With LDA, we obtain for InAlSe3 (C2/m) (remark: doubtful: it includes the strain energy of another functional's geometry) a heat of formation of -0.58 eV per atom. Calculations on Ba3SrN4Cl2 (P1) with LDA yield a heat of formation of -1.74 eV per atom. Calculations on MnNiPdSe6 (P312) with PBEsol (remark: not the ground state; doubtful: it includes the strain energy of another functional's geometry) yield a heat of formation of -0.34 eV per atom. Calculations on HgZnSn2P4 (I-4) with mBEEF (remark: doubtful: it includes the strain energy of another functional's geometry) yield a heat of formation of -0.09 eV per atom. With PBEsol, we obtain for TiV2Ru (Immm) a heat of formation of -0.36 eV per atom. With SCAN+rVV10, we obtain for Ti2PdAgAl2 (P-6m2) a heat of formation of -0.53 eV per atom. Calculations on SrCa2NSb (P4/mmm) with mBEEF yield a heat of formation of -1.11 eV per atom. Calculations on CuScW2O8 (C2/c) with rMS-RPBEl (remark: doubtful: it includes the strain energy of another functional's geometry) yield a heat of formation of -1.98 eV per atom. With r2SCAN, we obtain for MnCu2SiS4 (Pmn21) a heat of formation of -0.74 eV per atom. Calculations on CuInSn (P21/m) with LDA (remark: doubtful: it includes the strain energy of another functional's geometry) yield a heat of formation of 0.04 eV per atom. With RPA@r2SCAN, we obtain for TiTa (P4/mmm) (remark: doubtful: it includes the strain energy of another functional's geometry) a heat of formation of 0.16 eV per atom. With TM, we obtain for Cs2PuBr6 (P-3m1) (remark: doubtful: it includes the strain energy of another functional's geometry) a heat of formation of -1.90 eV per atom. In the lab, Cs2PuBr6 (Fm-3m) shows a formation enthalpy of -1697.4 kJ/mol (single crystal, 298.15 K). With PBEsol, we obtain for PbGe2F6 (C2/m) a heat of formation of -2.15 eV per atom. Calculations on Ga2Al2BAs5 (R3m) with HSE06 (remark: doubtful: it includes the strain energy of another functional's geometry) yield a heat of formation of -0.32 eV per atom. With PBEsol, we obtain for Bi2MoO6 (I-42m) a heat of formation of -1.57 eV per atom. Calculations on Al2BiSe (R-3m) with PBEsol+SOC (remark: doubtful: it includes the strain energy of another functional's geometry) yield a heat of formation of -0.09 eV per atom. Calculations on KIn4I5 (I4/m) with WC (remark: doubtful: it includes the strain energy of another functional's geometry) yield a heat of formation of -0.73 eV per atom. Calculations on L21 MnFe2Ga (Fm-3m) with LDA (remark: not the ground state) yield a heat of formation of -0.15 eV per atom. Calculations on Ta2WMoP4 (P-6m2) with r2SCAN yield a heat of formation of -0.77 eV per atom. With HSE06, we obtain for Ba2AlBiO6 (Fm-3m) a heat of formation of -2.29 eV per atom. Calculations on Ta3WO6 (R3) with LDA (remark: doubtful: it includes the strain energy of another functional's geometry) yield a heat of formation of -2.32 eV per atom. With optB88-vdW, we obtain for TiIrRhIn (I-4m2) a heat of formation of -0.61 eV per atom. Calculations on LaYGaAl (Amm2) with r2SCAN yield a heat of formation of -0.59 eV per atom. With RPA@r2SCAN, we obtain for Ti2Ni (I4/mmm) a heat of formation of -0.28 eV per atom. Experimentally, Ti2Ni (Fd-3m) has a formation enthalpy of -20 kcal/mol, or -0.289 eV/atom (298 K). Calculations on SrZn2Ag3 (P6/mmm) with r2SCAN yield a heat of formation of -0.22 eV per atom. With rev-vdW-DF2, we obtain for VPt3Zn2 (P4/mmm) a heat of formation of -0.56 eV per atom. With PBEsol, we obtain for SrMg4Ge3 (P4/mmm) a heat of formation of -0.41 eV per atom. With SevenNet-l3i5 (machine-learned potential), we obtain for Sb3S2 (I4/mmm) (remark: doubtful: it includes the strain energy of another functional's geometry) a heat of formation of 0.16 eV per atom. Calculations on TaMoSiC3 (P3m1) with LDA (remark: doubtful: it includes the strain energy of another functional's geometry) yield a heat of formation of 0.23 eV per atom. Calculations on Ti3Cu2 (I4/mmm) with r2SCAN yield a heat of formation of -0.08 eV per atom. Calculations on Pb3SnSe4 (P4/mmm) with HSE06 yield a heat of formation of -0.55 eV per atom. With r2SCAN, we obtain for LiCu3TiTe4 (P-43m) a heat of formation of -0.55 eV per atom.